| Crystal | Space group | System | Theory | Remark | Result |
|---|---|---|---|---|---|
| bare Mo(110) | - | reaction SiH2(NEt2)2 → C8H21N2Si* + H* (by C-H scission; SiH2(NEt2)2 = bis(diethylamino)silane), 1.12 nm² cell | r²SCAN+rVV10 | - | partial charge of the reacting Mo atom at the transition state from Bader analysis 0.24 e; partial charge of the reacting C atom at the transition state from Bader analysis -0.24 e; partial charge of the reacting H atom at the transition state from Bader analysis -0.16 e |
| gaseous GaMe2(hmds) | - | hmds: bis(trimethylsilyl)amido | PBE0-D3(BJ) | - | permanent electric dipole moment 0.67 D; ε_HOMO -6.58 eV; computed HOMO–LUMO gap 6.17 eV; zero-point energy (ZPE) 788.9 kJ mol⁻¹; S⦵(298 K) 636 J/(mol K); strongest IR band position (harmonic) 987 cm⁻¹ |
| gas-phase ion-pair formation e⁻ + Zr(NMe2)(OH)2 → Zr(OH)2⁺ + NMe2⁻ + e⁻ | - | - | PBE0-D3(BJ)//ωB97X-D3(BJ) | not checked against measurements | 0 K thermochemical limit for the reaction 9.65 eV |
| an isolated pair of neutral Rb and Pd atoms | - | lowest electronic state found, spin-unrestricted | scalar-relativistic r²SCAN | - | net unpaired electron count at an internuclear distance of 0.8 Å 1; net unpaired electron count at an internuclear distance of 0.9 Å 1; net unpaired electron count at an internuclear distance of 1 Å 1; net unpaired electron count at an internuclear distance of 1.1 Å 1; net unpaired electron count at an internuclear distance of 1.2 Å 1; net unpaired electron count at an internuclear distance of 1.3 Å 1 |
| (10-14) twin boundary of MoP in its WC-type structure | - | - | RPBE | not checked against measurements; a lower structure may exist | work of separation per unit area 2.83 J m-2 |
| hydroxylated α-Al2O3(0001) (15.3 bridging OH/nm²) | - | O atom (in C4H10AlO; bonded to C and Al; accepting an H bond from O) of the adsorbed product of the step O-H* + AlMe2(OiPr) → O-AlMe(OiPr)* + CH4, coverage 0.73 × 10¹⁴ cm⁻² | PBEsol ΔSCF on r²SCAN+rVV10 geometries | not checked against measurements; the product may have lower forms | O 1s BE shift (ref. O bound to C and Al in DMAI vapor) -1.91 eV |
| Si2N2O (amorphous) | - | reaction Si-N + NH3 → Si-NH2 + H-N of one molecule with one Si-N bond, TS for attack on Si at one typical site: 1.72 Å bond, Si with 4 N neighbors, leaving N with 3 Si neighbors, angles to the bond 118° and 128° | r²SCAN+rVV10 | a learned potential made the glass; the attacked bond doesn't fully break | imaginary-mode wavenumber with the rest of the host held rigid 984 cm⁻¹; d(Si–N) between the attacked and leaving atoms 1.89 Å; Si(attacked)–N(molecule) distance 1.88 Å; distance between the N of the molecule and the transferred H 1.48 Å; r(leaving N···transferred H) 1.19 Å |
| amorphous SiO2 with 4.1×10¹⁴ OH/cm² | - | reaction [C2H3O2]* + Hf(MeCp)2Me(OMe) → Me* + [C2H3O2]Hf(MeCp)2(OMe) (Hf(MeCp)2Me(OMe) = methoxo(methyl)bis(methylcyclopentadienyl)hafnium) at a full inhibitor layer of acetic acid (bound by AcOH + OH* → C2H3O2* + H2O; 3.4 per nm²), less one molecule per cell,, 1.45 nm² of surface per supercell | optB88-vdW//r²SCAN+rVV10 | not checked against measurements; an unconfirmed saddle; one patch of a glass that a learned potential made; the slab has a lower form | transition-state energy referenced to the reactants at infinite separation 0.79 eV; Ea from the adsorbed state 2.13 eV |
| Ti(OiPr)4 adsorbed on bare anatase TiO2(101) | - | coverage 0.52 per nm², reacted: split into TiC9H21O3 (on O and Ti) and C3H7O (on Ti), 1 Ti-O bond opened | rev-vdW-DF2//r²SCAN+rVV10 | not checked against measurements; other products may be lower | reaction energy for chemisorption from the gas, with reaction at the surface (negative = exothermic) -2.58 eV |
| amorphous GaF3 | - | reaction Ga(acac)2* + F* + Hacac(g) → Ga(acac)3* + HF(g) at a top Ga atom (originally bonded to 5 F), 1.39 nm² cell | r²SCAN+rVV10 | not checked against measurements; a state may be metastable; crowded by its periodic images; one site of one small amorphous model | reaction energy of the ligand's uptake 0.21 eV |
| Ti(NH3)I2* → Ti(NH3)I* + I* on N/Ti-terminated TiN(100) | - | - | harmonic transition-state theory on r²SCAN+rVV10//rev-vdW-DF2 | the same calculation in rev-vdW-DF2 missed its lab check on barriers | log10 of the forward rate coefficient in s⁻¹ at 200 °C 5.0; log10 of the forward rate coefficient in s⁻¹ at 300 °C 6.5; log10 of the forward rate coefficient in s⁻¹ at 400 °C 7.6 |
| gaseous Si(nPr)(OMe)3⁺ | - | doublet, cation of: trimethoxy(propyl)silane | ωB97X-D3(BJ) | - | zero-point energy EZP 6.054 eV |
| a-In–Ga–Zn–O with cation ratio In:Ga:Zn = 5:1:3 | - | O atom (bonded to 3 In and 1 Zn; 3.74 Å from the defect) at an O vacancy (charge +2; the missing O was bonded to 2 In and 2 Zn; nearest metals Zn at 2.3 Å, In at 2.6 Å, Zn at 2.8 Å, In at 2.8 Å and Ga at 3.1 Å) | HSE06 on r²SCAN geometries | such values missed their lab check; a learned potential made the glass; includes a lasting rearrangement of the glass | ¹⁷O NMR quadrupolar coupling parameter C_Q 1.60 MHz |
| bare C54 TiSi2(001) surface | - | reaction SiMe3(NMe2) → SiMe3* + NMe2* (with further changes of bonds; SiMe3(NMe2) = (dimethylamino)trimethylsilane), 1.57 nm² of surface per supercell | optB88-vdW//r²SCAN+rVV10 | r2SCAN+rVV10 missed its lab check on barriers; includes a rearrangement of the surface; the slab has a lower form | Ea from the adsorbed state 1.09 eV |
| outward boron transport at the (110)-oriented tantalum surface | - | 1.6 B/nm², subsurface (≤ 2.15 Å deep) → surface, most stable site of each | RPBE + harmonic transition-state theory on rescaled rev-vdW-DF2 geometries and vibrations | not checked against measurements | log10 of the rate coefficient in 1/s at 200 °C 2.5; log10 of the rate coefficient in 1/s at 300 °C 4.3; log10 of the rate coefficient in 1/s at 400 °C 5.7 |
| reaction BCl3(g) + SiH2Cl2(g) → BCl2SiHCl2(g) + HCl(g) | - | - | CCSD(T)//ωB97X-D3(BJ) | not checked against measurements | enthalpy of the singlet transition state relative to the separated reactants at 298 K 189.9 kJ mol⁻¹ |
| the first transition state in the aqueous cleavage of the Si-O bond of Si(OH)F2-OSiH3 (a cluster model of SiO2) by HF2⁻ | - | 1 further explicit water, etchant at 1 mol/L, associative path; at this point: Si-F forms and H transfer | B3LYP-D4/C-PCM | - | distance between the central Si and the leaving O 1.619 Å; imaginary frequency magnitude 182 cm⁻¹; length of the partially formed Si-F bond 2.276 Å; entering group–reaction centre–leaving group angle 81 degrees |
| MoCl4* + SiI3* -> MoCl3* + SiClI3* on Si-terminated Mo3Si (110) | - | - | rev-vdW-DF2 | - | d(Mo–Cl) at the transition state for the bond being cleaved 3.03 Å; Cl-Si separation at the saddle point for the nascent bond 2.52 Å; transition-state imaginary-mode wavenumber with immobile slab atoms, sign dropped 63 cm⁻¹; net atomic Bader charges summed over the adsorbate in the transition state -1.32 e; ZPE correction to Ea,fwd -0.01 eV |
| nitrogen vacancy near the SiO2/GaN(1-100) interface | - | 4.4 Å from the interface 2 plane, in GaN, coordinated to 4 Ga | HSE06 | one site in one model | net magnetic moment (spin only) in charge state -1 0.00 μB; smallest Ga-Ga interatomic distance across the vacant site (charge state -1) 2.62 Å |
| Al(CH3)BrCl* → AlBrCl* + CH3* on Al-terminated Al3Ta(110) | - | - | optB88-vdW//rev-vdW-DF2 | the same calculation in rev-vdW-DF2 missed its lab check; the saddle has no imaginary mode on a rigid slab | intrinsic activation energy of the surface step, from the adsorbed reactant 0.83 eV; saddle-point energy with respect to the gaseous reactant -1.20 eV |
| W | Im-3m | free-standing 1.04 nm diameter [110] nanowire, 24 atoms per unit cell | r2SCAN | - | fractional coordination loss 1 − ⟨Z⟩/Z_bulk of the ideal cut (neighbors within 3.3 Å) 27 %; fraction of atoms with CN < CN_bulk in the ideal bulk-truncated structure 75 % |
| vacant O site in amorphous In–Ga–Zn oxide (In:Ga:Zn = 3:1:2) | - | site-averaged | DD-PBE0 | a learned potential made the glass; not checked against measurements; only 13 of 28 sites gave a value; in r2SCAN it would probably ionise first at most sites; a larger cell would probably lower r2SCAN's barrier at most sites | lowest single-hop barrier, charge 0, vacancy moving 1.85 eV |
| gas-phase electron-impact dissociative ionization SiO + e⁻ → Si⁺ + O + 2e⁻ | - | - | B2GP-PLYP-D3(BJ)//ωB97X-D3(BJ) | not checked against measurements | 0 K thermochemical limit for the reaction 16.11 eV |
| hydroxylated m-ZrO2(-111), bridging OH coverage 4.5 nm⁻² | - | reaction O-H* + HfCl4 → O-HfCl3* + HCl at a full inhibitor layer of acetylacetone (enol) (bound by Hacac + OH* → C5H7O2* + H2O; 3.0 per nm²), less one molecule per cell,, 1.33 nm² of surface per supercell | r²SCAN+rVV10 | not checked against measurements; a lower path may exist; the reference layer relaxed to a lower form; the top may be a constrained point on the way into the layer | transition-state energy referenced to the reactants at infinite separation -1.15 eV; ΔETS, inhibited minus uninhibited surface, each at its best site 1.21 eV |